Simulation summary

intermediate complex in the ligand exchange CuI + Al(CH3)2Cl → CuCl + Al(CH3)2I in the gas phase, S = 0, new bonds formed and old bonds not yet broken by ωB97M-V//ωB97X-D3(BJ) (remark: not checked against measurements) -> enthalpy change from the free reactants at 298 K -142.0 kJ mol⁻¹
precursor complex in the gas-phase ligand metathesis of Hf(CH3O)2(CH3)2 with Al(CH3)3 giving Hf(CH3O)(CH3)3 and Al(CH3O)(CH3)2, spin multiplicity 1 by PW6B95-D3(BJ)//ωB97X-D3(BJ) (remark: not checked against measurements) -> enthalpy change from the free reactants at 298 K -84.9 kJ mol⁻¹